[r2SCAN+D3(BJ)] trigonal Nb₂VS₆ [No. 162]: ρ_calc = 4.161 g/cm3, mean nearest-neighbour distance = 2.427 angstrom, a = 5.842 angstrom, c = 5.794 angstrom, average distance from V to its 6 nearest neighbors = 2.419 angstrom, average distance from Nb to its 6 nearest neighbors = 2.454 angstrom
[r2SCAN meta-GGA] monoclinic Cd₄ZnSTe₂Se₂ [No. 5]: ρ_calc = 5.453 g/cm3, mean nearest-neighbour distance = 2.617 angstrom, a = 6.158 angstrom, length of lattice vector b = 30.82 angstrom, c = 6.163 angstrom, cell angle beta (conventional cell) = 90.33 degrees
[r2SCAN meta-GGA] VFe2Sn2Pb [Cmmm]: ρ_calc = 8.537 g/cm3, mean nearest-neighbour distance = 2.711 angstrom, a = 5.385 angstrom, length of lattice vector b = 9.793 angstrom, c = 4.479 angstrom, average distance from Sn to its 6 nearest neighbors = 2.749 angstrom
[DFT (PBEsol)] tetragonal CeYAg₄In₂ [No. 123]: ρ_calc = 8.852 g/cm3, mean nearest-neighbour distance = 2.990 angstrom, average distance from Ce to its 8 nearest neighbors = 3.033 angstrom, average distance from Y to its 8 nearest neighbors = 2.976 angstrom
[HSE06 hybrid DFT] monoclinic Cu₃AgZn₂Si₂S₈ [No. 5]: ρ_calc = 4.050 g/cm3, mean nearest-neighbour distance = 2.227 angstrom, a = 7.596 angstrom, length of lattice vector b = 10.54 angstrom, c = 7.602 angstrom, cell angle beta (conventional cell) = 90.05 degrees
[r2SCAN meta-GGA] monoclinic Lu₃ScGe₄ [No. 8]: ρ_calc = 8.710 g/cm3, mean nearest-neighbour distance = 2.744 angstrom, a = 8.239 angstrom, length of lattice vector b = 7.688 angstrom, c = 5.575 angstrom, cell angle beta (conventional cell) = 111.7 degrees
[r2SCAN meta-GGA] monoclinic TaAgPt₃ [No. 8]: ρ_calc = 18.28 g/cm3, mean nearest-neighbour distance = 2.748 angstrom, a = 8.938 angstrom, length of lattice vector b = 3.909 angstrom, c = 6.298 angstrom, cell angle beta (conventional cell) = 133.8 degrees
[HSE06 hybrid DFT] triclinic Cu₄Hg₂Si₂Te₅S₃ [No. 1]: ρ_calc = 5.958 g/cm3, mean nearest-neighbour distance = 2.369 angstrom, a = 6.801 angstrom, length of lattice vector b = 6.989 angstrom, c = 8.477 angstrom, average distance from S to its 4 nearest neighbors = 2.460 angstrom
[r2SCAN meta-GGA] monoclinic Pd₁₀ZnAg [No. 12]: ρ_calc = 11.44 g/cm3, mean nearest-neighbour distance = 2.715 angstrom, a = 9.151 angstrom, length of lattice vector b = 8.274 angstrom, c = 4.807 angstrom, cell angle beta (conventional cell) = 99.38 degrees
[r2SCAN meta-GGA] WInO4 [Pmmm]: ρ_calc = 8.179 g/cm3, mean nearest-neighbour distance = 1.966 angstrom, a = 3.074 angstrom, length of lattice vector b = 6.804 angstrom, c = 7.041 angstrom, average distance from In to its 6 nearest neighbors = 2.160 angstrom
[r2SCAN meta-GGA] hexagonal HfScNbB₆ [No. 187]: ρ_calc = 7.322 g/cm3, mean nearest-neighbour distance = 2.019 angstrom, a = 5.392 angstrom, c = 3.434 angstrom, average distance from Sc to its 12 nearest neighbors = 2.486 angstrom, average distance from Hf to its 12 nearest neighbors = 2.490 angstrom
[r2SCAN meta-GGA] rhombohedral In₄BiSb₃S₈ [No. 166]: ρ_calc = 5.325 g/cm3, mean nearest-neighbour distance = 2.627 angstrom, a = 7.463 angstrom, c = 25.02 angstrom, average distance from Bi to its 2 nearest neighbors = 2.735 angstrom, average distance from Sb to its 2 nearest neighbors = 2.693 angstrom
[r2SCAN meta-GGA] rhombohedral Zr₄Cu₃AuAlGa₃ [No. 160]: ρ_calc = 7.407 g/cm3, mean nearest-neighbour distance = 2.599 angstrom, a = 8.557 angstrom, c = 10.48 angstrom, average distance from Au to its 8 nearest neighbors = 2.685 angstrom, average distance from Cu to its 8 nearest neighbors = 2.600 angstrom
[DFT (PBEsol)] rhombohedral ZrMnZnCu₃ [No. 160]: ρ_calc = 8.116 g/cm3, mean nearest-neighbour distance = 2.565 angstrom, a = 4.888 angstrom, c = 11.93 angstrom, average distance from Zn to its 6 nearest neighbors = 2.438 angstrom, average distance from Cu to its 6 nearest neighbors = 2.442 angstrom
[r2SCAN meta-GGA] monoclinic SrPdSi₂Ge [No. 5]: ρ_calc = 5.571 g/cm3, mean nearest-neighbour distance = 2.625 angstrom, average distance from Si to its 4 nearest neighbors = 2.551 angstrom, average distance from Ge to its 4 nearest neighbors = 2.542 angstrom
[r2SCAN meta-GGA] orthorhombic GaCuO₂ [No. 63]: ρ_calc = 6.255 g/cm3, mean nearest-neighbour distance = 1.890 angstrom, average distance from Ga to its 6 nearest neighbors = 1.992 angstrom [experiment: GaCuO2 (R-3m): density = 6.034 g/cm³ (X-ray)]
[r2SCAN meta-GGA] triclinic Zn₄Hf₃SnO₁₂ [No. 2]: ρ_calc = 8.229 g/cm3, mean nearest-neighbour distance = 2.021 angstrom, a = 5.307 angstrom, length of lattice vector b = 5.379 angstrom, c = 7.829 angstrom, average distance from Hf to its 6 nearest neighbors = 2.078 angstrom
[r2SCAN meta-GGA] monoclinic Nb₃VN₅ [No. 8]: ρ_calc = 6.825 g/cm3, mean nearest-neighbour distance = 2.056 angstrom, a = 9.594 angstrom, length of lattice vector b = 4.218 angstrom, c = 6.774 angstrom, cell angle beta (conventional cell) = 134.8 degrees
[r2SCAN+rVV10] Ti2Mo2Se7Te [Pm]: ρ_calc = 6.137 g/cm3, mean nearest-neighbour distance = 2.552 angstrom, a = 5.969 angstrom, length of lattice vector b = 3.450 angstrom, c = 12.72 angstrom, cell angle beta (conventional cell) = 90.02 degrees
[r2SCAN meta-GGA] tetragonal Ta₅Sb₄ [No. 87]: ρ_calc = 12.17 g/cm3, mean nearest-neighbour distance = 2.810 angstrom, a = 10.32 angstrom, c = 3.568 angstrom, average distance from Ta to its 12 nearest neighbors = 3.055 angstrom [experiment: a = 10.248, c = 3.546 Å (Ti5Te4 type)]
[r2SCAN meta-GGA] monoclinic GaAl₂B₂P₂N₃ [No. 8]: ρ_calc = 3.596 g/cm3, mean nearest-neighbour distance = 1.796 angstrom, a = 16.27 angstrom, length of lattice vector b = 3.181 angstrom, c = 4.593 angstrom, cell angle beta (conventional cell) = 104.5 degrees
[r2SCAN meta-GGA] monoclinic KAlTe₂ [No. 15]: ρ_calc = 3.579 g/cm3, mean nearest-neighbour distance = 2.857 angstrom, a = 9.091 angstrom, length of lattice vector b = 11.46 angstrom, c = 6.745 angstrom, cell angle beta (conventional cell) = 122.0 degrees
[r2SCAN meta-GGA] tetragonal Sc₂Hf₅ZrN₈ [No. 139]: ρ_calc = 10.69 g/cm3, mean nearest-neighbour distance = 2.244 angstrom, a = 6.387 angstrom, c = 9.031 angstrom, average distance from Zr to its 6 nearest neighbors = 2.294 angstrom, average distance from Hf to its 6 nearest neighbors = 2.251 angstrom
[r2SCAN meta-GGA] orthorhombic Hf₂ZrTi₃In₂ [No. 69]: ρ_calc = 8.574 g/cm3, mean nearest-neighbour distance = 3.036 angstrom, a = 8.572 angstrom, length of lattice vector b = 8.601 angstrom, c = 8.631 angstrom, average distance from Ti to its 12 nearest neighbors = 3.041 angstrom